Computed values

compound & symmetry & system & observed & method & remark & result \\
\hline
InAlP2 & - & (11-20) film, about 8 Å thick ({110} on the underlying cubic axes), with Sb for the outermost P & - & r²SCAN & - & calculated E_g^dir 1.693 eV \\
A15 AlMo3 & Pm-3n & - & a = 4.95 Å (A15) & PBE & - & a-axis lattice constant 4.966 angstrom \\
ordered In0.5Ga0.25Al0.25Sb0.25As0.75 & Pmm2 & - & - & LDA & - & Voigt–Reuss–Hill shear modulus 31.75 GPa; E_VRH 81.39 GPa; highest Γ-point phonon frequency of the simulation cell 333.9 cm⁻¹; mixing enthalpy with respect to Pmm2 In2GaAlSb4 and Pmm2 In2GaAlAs4 7.632 meV per atom; ν_VRH 0.282; empirically estimated Vickers hardness 4.794 GPa \\
vanadium disilicide (VSi2) & P3112 & neutral point defect Vac(V), supercell size: 27 atoms, chemical potential limit: Si-rich & - & r²SCAN & - & formation energy 2.05 eV \\
AlB3N4 & P-43m & - & - & PBEsol & - & density 3.439 g/cm^3; average distance from each atom to its closest neighbor 1.637 angstrom; a-axis lattice constant 3.820 angstrom; average distance between B and its 4 nearest neighbours 1.617 angstrom; average distance between Al and its 4 nearest neighbours 1.778 angstrom \\
In4GaP5 & Imm2 & (100) surface, 8.2 Å film & - & PBEsol+D3(BJ) & doubtful: it includes the strain energy of another functional's geometry & γ_surf 0.96 J/m2 \\
TaHfS2Se2 & P2/m & - & - & PBE+D3(BJ) & - & average interlayer distance d 5.947 angstrom \\
ZnPd & - & (101)-oriented film, thickness ≈ 9 Å & - & LDA & - & workfunction 4.76 eV \\
Au3Pd2(100) surface & C2/m & d_slab = 12.1 Å & - & PET-OMat-S (machine-learned potential) & - & γ_surf 1.22 J/m2 \\
ordered LiTa0.5Nb0.5O3 & R3 & - & - & LDA & - & mean atomic volume 10.2 A^3/atom \\
Co3Fe(11-20) surface & P-6m2 & d_slab = 7.4 Å & - & r²SCAN & - & net magnetization 2.07 Bohr magnetons per atom \\
Fe3Mn2(100) surface & C2/m & d_slab = 3.5 Å & - & LDA & doubtful & average distance from each atom to its closest neighbor 2.184 angstrom; slab thickness between the outermost nuclei 2.286 angstrom; shortest nearest-neighbor distance 2.145 angstrom \\
In2GaSe3 & Cm & sheet, 2 layers & - & PBE+D3(BJ) & - & calculated band gap E_g 1.13 eV \\
ordered Rb2Se0.75S0.25 & Pm-3m & - & - & PBE & - & E_f -1.05 eV per atom \\
InHg & - & (11-20)-oriented film, thickness ≈ 7 Å & - & PBEsol & - & density of states within about 0.2 eV of the Fermi energy 0.447 states/eV per atom \\
NiRuHf2(110) surface & Fm-3m & d_slab = 4.5 Å & - & rVV10 & - & density of states within about 0.2 eV of the Fermi energy 0.798 states/eV per atom \\
Fe2PCl & P4mm & - & - & rev-vdW-DF2 & doubtful & a-axis lattice constant 3.608 angstrom; lattice constant c 4.954 angstrom; density 4.587 g/cm^3; average distance from each atom to its closest neighbor 2.186 angstrom; average interlayer distance d 4.954 angstrom \\
ordered GaAlSe1.5S1.5 & Cm & - & - & rev-vdW-DF2 & - & directionally averaged hole effective mass (harmonic mean) 0.828 m_e \\
ordered W0.5Mo0.5Se0.5Te1.5 & P3m1 & vanadium at the W position, 1 in every 4 substituted & - & rev-vdW-DF2 & - & substitution energy E_sub -0.51 eV \\
ordered Sc0.25In0.25Al0.5N & P2/m & neutral point defect In(Al) (site 1 of 2), 32 atoms/cell & - & PBE & - & calculated largest gap near E_F 1.684 eV; calculated HOMO-LUMO energy gap ΔE_HL 1.684 eV \\
Ti2Hf(100) surface & C2/m & d_slab = 21.2 Å & - & LDA & - & calculated band gap E_g 0.00 eV \\
cinnabar-type mercury telluride & - & point defect In(Hg), 1 in every 12 substituted & - & PBE & - & a-axis lattice constant 4.680 angstrom; lattice constant c 10.61 angstrom; ⟨d_NN⟩ (dopant site, 2-fold coordination) 2.884 angstrom; per-atom volume change ΔV/V_0 -1.811 % \\
1T-SnSe2 & P-3m1 & sheet, 1 layer & SnSe2 (P-3m1): electron affinity 5.18 eV (n-type) & r²SCAN+D3(BJ) & - & E_vac − E_CBM 5.26 eV \\
PdPtSi(100) surface & I-4m2 & d_slab = 10.2 Å & - & PBE & - & workfunction 5.03 eV \\
Cd4S3Se & P-43m & neutral S-on-Se antisite, 32-atom cell, from the pure elements & - & LAK & doubtful: it includes the strain energy of another functional's geometry & formation energy -0.33 eV \\
Ag2Nb4O11 & R3c & - & - & r²SCAN+rVV10 & doubtful: it includes the strain energy of another functional's geometry & E_f -2.35 eV per atom \\
ordered Cd0.5Hg0.5Te(11-20) surface & P3m1 & d_slab = 4.6 Å & - & PBEsol & - & ionization energy 5.36 eV \\
In2SeS & Pmn21 & (100) surface, 4.0 Å film & - & HSE06@PBE & - & calculated band gap E_g 1.90 eV \\
Hf2Ti5N7 & C2/m & - & - & r²SCAN+rVV10 & - & E_f -2.00 eV per atom \\
MoTiC & P3m1 & - & - & PBEsol & - & a-axis lattice constant 2.988 angstrom; lattice constant c 4.777 angstrom; density 7.008 g/cm^3; average distance from each atom to its closest neighbor 2.101 angstrom; shortest nearest-neighbor distance 2.096 angstrom \\
Ga3PAsSb(100) surface & Imm2 & d_slab = 8.1 Å & - & LDA & - & E_vac − E_CBM 4.29 eV \\
NiPtCoMn & Pmm2 & - & - & PBE & doubtful: it includes the strain energy of another functional's geometry & E_f -0.10 eV per atom \\